Calculated properties

[LAK] AgCd [#221] (remark: not checked against measurements; the lattice has imaginary phonons at 295 K in one or more functionals): Fermi surface area summed over both spins = 33.5 Å⁻², mean Fermi velocity = 16.0 ×10⁵ m/s, density of states at the Fermi level = 0.246 states/(eV atom)
[HSE06+D3(BJ)//r2SCAN+rVV10] 2-atom Al cluster on hydroxylated α-Al2O3(0001), with 15.3 bridging OH per nm², minimum-energy configuration found, non-reacted with the surface (remark: the same calculation in r2SCAN+rVV10 missed its lab check): binding energy per atom against isolated adatoms (positive if bound) = 0.21 eV, energy to detach one atom as an isolated adatom = 0.41 eV, binding energy per atom against free atoms (positive if bound) = 1.64 eV
[DFT-LDA] tetragonal (P42/nmc) Hf0.5Zr0.5O2 with Ce on 18.8% of the cation sites, stress-free, one quasi-random Hf13Zr13Ce6O64 cell (remark: the same calculation in r2SCAN+rVV10 missed its lab check; the tetragonal cell is distorted, and is tetragonal only on average): energy relative to the polar Pca21 phase = -8.0 meV per formula unit
[rev-vdW-DF2] SiF on Mo(321), 1.11 nm² surface supercell: work function (7.2 per nm²) = 6.38 eV, mean Bader charge per adsorbate (7.2 per nm²) = -0.25 e, work function (9.0 per nm²) = 6.50 eV, mean Bader charge per adsorbate (9.0 per nm²) = -0.20 e, work function (10.8 per nm²) = 6.74 eV, mean Bader charge per adsorbate (10.8 per nm²) = -0.17 e
[r²SCAN] rock-salt tantalum monocarbide [#225], Sb_Ta defect (remark: not checked against measurements): isotropic principal value of the elastic dipole (positive if it expands the crystal) = 11.0 eV
[rev-vdW-DF2] cyclic C(CH(CH3)2)CHCHC(CH3)(O)CHCH adsorbed on Ru(10-11): net Bader charge on the adsorbate = -0.90 e, work function change on adsorption (one adsorbate per 1.59 nm²) = -0.76 eV, highest harmonic wavenumber of the adsorbate = 3019 cm-1
[rev-vdW-DF2] substitutional defect C_O in an unsupported BiOCl sheet one monolayer thick (remark: one charge is never the lowest in HSE06 (negative U); such values missed their lab check): transition level above valence band (+2/+1) = 2.05 eV, transition level below conduction band (+2/+1) = 0.70 eV, transition level relative to the vacuum level (+2/+1) = -5.61 eV, transition level above valence band (+1/0) = 1.63 eV, transition level below conduction band (+1/0) = 1.12 eV, transition level relative to the vacuum level (+1/0) = -6.03 eV
[PBEsol ΔSCF on r2SCAN+rVV10 geometries] low-cristobalite SiO2 (101) facet terminated by single silanols at 4.9/nm², C atom (in C8H19HfN2; bonded to 2 H, N and C; one of 3 alike) of the adsorbed product of the step O-Hf(NEt2)3* → O-Hf(NEt2)(NEtCHMe)* + HNEt2 (earlier: Hf(NEt2)4 binds at O-H and loses NEt2 as HNEt2), areal coverage of 0.61 per square nanometer (remark: not checked against measurements; the product may have lower forms): core-level C 1s binding-energy shift (relative to C bonded to 2 H, N and C in gaseous Hf(NEt2)4) = 0.00 eV
[HSE] wurtzite gallium(III) nitride, migration of the fluorine interstitial, path: the lowest for long-range travel along one line, charge -1 (remark: not checked against measurements): migration barrier = 1.96 eV
[ωB97M-V//ωB97X-D3(BJ)] gas-phase dissociation Si(NH2)(NMe2)⁺ → Si(NH2)⁺ + NMe2 (remark: not checked against measurements): dissociation energy at 0 K = 2.44 eV
[rev-vdW-DF2 on r2SCAN+rVV10 geometries] PSG with a cation fraction P/(P + Si) of 1/9 (model Si32P4O74), reaction P-O + HF → P-F + H-O of one molecule with one P-O bond, at one 1.58 Å bond of the attacked PO4 unit, selected for low transition-state energy, the leaving O bridging 1 P and 1 Si at an angle of 137° (remark: not checked against measurements; the glass is a bond-switching model): energy of the molecule beside the bond before it reacts (relative to the free gas and the empty glass) = -0.66 eV
[r2SCAN + Boltzmann transport with a constant mean free path] Lu5In3 [P63/mcm], r2SCAN structure (remark: this method missed its lab check; a lower, magnetic state may exist; the bands' parts of the mean Hall coefficient nearly cancel, so unequal scattering could change even its sign): apparent carrier density from the size of the mean Hall coefficient at 295 K = 2.28 ×10²² cm⁻³, Hall mobility at 295 K per nm of mean free path = 1.08 cm²/(V s)
[BEEF-vdW on rescaled rev-vdW-DF2 geometries] Sn in place of one Si atom 4.4 Å below the Si-terminated tetragonal MoSi2(112) surface (remark: the same calculation in rev-vdW-DF2 missed its lab check on pure metals): substitution energy (Sn taken from solid α-Sn, Si returned to solid Si) = 1.99 eV
[ωB97M-V//r2SCAN+rVV10] amorphous TiO2 surface bearing 4.1 OH groups per nm², MoO2Cl2 adsorbed on a full inhibitor layer of butylphosphonic acid (bound by BuPO3H2 + OH* → PC4H10O3* + H2O; 3.4 per nm²), less one molecule per cell,, 1.46 nm² surface unit cell (remark: not checked against measurements; one patch of a glass that a learned potential made; the reference layer relaxed to a lower form): molecular adsorption energy (negative if bound) = -0.82 eV
[rev-vdW-DF2//r2SCAN+rVV10] N adatom on β-Si3N4(0001) bearing 6.0 NH2 and 6.0 NH groups per nm², coverage 0.67 per nm², reacted: NH (with H from the surface, on N) (remark: not checked against measurements; other products may be lower): reactive adsorption energy from the gas (negative if exothermic) = -3.03 eV
[PBE0-D3(BJ)//ωB97X-D3(BJ)] gas-phase dissociative ionization e⁻ + Zr(CH2tBu)Cl3 → ZrCl3 + CH2tBu⁺ (rearranged) + 2 e⁻ (remark: not checked against measurements): thermochemical threshold energy at 0 K = 9.26 eV
[HSE06-D3(BJ)//r2SCAN+rVV10 with a ωB97M-V cluster correction] Cl-covered Ge(001)-2×1, reaction H(g) + Cl* → HCl(g) (abstraction by a radical) at a surface Ge atom, 2.56 nm² cell (remark: not checked against measurements): adsorption energy before reaction (negative if bound) = 0.01 eV, reaction energy (from the separated reactants to the separated products) = -0.93 eV, reaction energy (from the separated reactants to the adsorbed products, before desorption) = -1.19 eV, desorption energy of the gaseous product = 0.26 eV
[PBE0-D3(BJ)//ωB97X-D3(BJ)] C2H5 + I⁻ channel of DEA to gaseous C2H5I, parent molecule: iodoethane (remark: not checked against measurements): thermochemical threshold energy at 0 K = -0.64 eV
[PBEsol on rescaled r2SCAN geometries] NbP [I41md], free-standing 1.25 nm diameter [110] nanowire, 36 atoms per repeat, as Nb18P18 (remark: partly reconstructed from the ideal cut; functionals differ widely on its moments; its moments gain little, and may vanish with more k-points): largest atomic magnetic moment = 0.00 μB
[optB88-vdW//rev-vdW-DF2] atomic Cl adsorbed on Mo/N-terminated β-Mo2N(001) (remark: the same calculation in rev-vdW-DF2 missed its lab check on binding energies): harmonic free energy of adsorption at 10 Pa (200 °C) = -3.23 eV, harmonic free energy of adsorption at 10 Pa (300 °C) = -3.03 eV, harmonic free energy of adsorption at 10 Pa (400 °C) = -2.83 eV
[HSE06 + Boltzmann transport with a constant mean free path] pyrite copper disulphide, crystal structure from r2SCAN (remark: the same calculation in r2SCAN missed its lab check): apparent carrier density from the size of the mean Hall coefficient at 295 K = 3.21 ×10²² cm⁻³, Hall mobility at 295 K per nm of mean free path = 1.51 cm²/(V s)
[r²SCAN] interstitial H near the interface of amorphous Al2O3 on amorphous InGaZnO4, 2.1 Å into the amorphous InGaZnO4 from interface 1, bonded to 1 O at charge +1, bonded to 1 Zn at charge -1 (remark: one site in one model; a metastable level in HSE06; the same calculation in HSE06 missed its lab check): transition level above valence band of amorphous InGaZnO4 (0/-1) = 0.93 eV
[PBEsol ΔSCF on r2SCAN+rVV10 geometries] (100)-oriented Si0.5Ge0.5 in the 2×1 dimer reconstruction with one chemisorbed H at every dimer atom, O atom (in O3Ru; bonded to Ru; one of 2 alike) of reacted RuO4 (split into O3Ru (on Ge and Si) and O (on Si)), areal coverage of 0.82 per square nanometer (remark: its lab check passed, but had no case like this; one random arrangement of the alloy; other products may be lower; less sure, as electrons probably drifted into a level that the hole pulls down): core-level O 1s binding energy (from the vacuum level of the adsorbate-free surface, calibrated to one measured line) = 535.20 eV
[ωB97M-V//ωB97X-D3(BJ)] gaseous MoF5(NHtBu), name: (tert-butylamido)pentafluoromolybdenum (remark: the ion is at best metastable): change in the cation's energy on relaxing from the neutral's geometry = -1.01 eV
[r2SCAN+rVV10] a free-standing (001) film of 6 cation layers cut from polar orthorhombic (Pca21) HfO2, polar axis c, 1×2 cell, with 2 × (OH⁻ added on the positive face and H⁺ added on the negative face), doped with 1 Ti for Hf per 52 Å² cell, dopants in the outermost cation layer at the polarization's negative face (remark: not checked against measurements; sensitive to the arrangement of H): change on doping in the vacuum-level step (polarization's positive face minus polarization's negative face) = -0.02 eV
[r2SCAN+rVV10] methylated silica glass (SiCOH) with three Si atoms per methyl group (simulation cell Si30C10O55H30), one triplet O2 molecule, guest in the most stable position of one cell, its centre 2.75 Å from the nearest atom of the empty glass, nearest guest–host pair O–H at 2.55 Å (remark: not checked against measurements; the glass is a bond-switching model; the search can miss sites where the gas takes an electron or reacts): solution energy (from the free gas, negative if bound) = -0.25 eV, zero-point correction to the solution energy = 0.02 eV
[ωB97X-D3(BJ)] gaseous CFCl2⁻, singlet, anion of: dichlorofluoromethyl radical: Hirshfeld charge on the C atom = -0.19 e, Hirshfeld charge on the F atom = -0.17 e, Hirshfeld charge on each Cl atom = -0.32 e
[ωB97M-V//ωB97X-D3(BJ)] ion-pair process e⁻ + Ni(CO)3(PF3) → [Ni(CO)2(PF3)]⁻ + [CO]⁺ + e⁻ (gas phase) (remark: not checked against measurements): thermochemical threshold energy at 0 K = 14.16 eV
[ωB97M-V//ωB97X-D3(BJ)] gas-phase dissociative ionization e⁻ + SnMe3(O2CH) → SnMe2(O2CH) + CH3⁺ + 2 e⁻ (remark: not checked against measurements): thermochemical threshold energy at 0 K = 12.73 eV
[GGA-PBEsol] B1-phase GaN with Hf occupying 6.25% of the cation sites and 2.08% of the cation sites vacant for charge compensation, cell and ions relaxed to zero stress, single Ga44Hf3N48 SQS cell (remark: the same calculation in r2SCAN+rVV10 missed its lab check): energy relative to the wurtzite phase = 687.7 meV per formula unit
[HSE06 on r2SCAN geometries] SiC (carborundum) [#186], interstitial aluminum at the basal 90° Shockley partial with an silicon core, 4H polytype, Burgers vector 1/3⟨1-100⟩, line along ⟨11-20⟩, glide plane (0001), core structure: glide set, with the double-period reconstruction, one defect per 12.3 Å of line (remark: not checked against measurements): transition level above the bulk valence band (+1/0, in the bulk) = 3.12 eV
[PBEsol + Boltzmann transport] YNi2Ge2 [#139] (remark: the same calculation in r2SCAN missed its lab check): phonon-limited resistivity at 295 K (along a) = 29.3 μΩ cm, phonon-limited resistivity at 295 K (along c) = 15.0 μΩ cm, phonon-limited resistivity at 295 K (averaged over directions) = 22.2 μΩ cm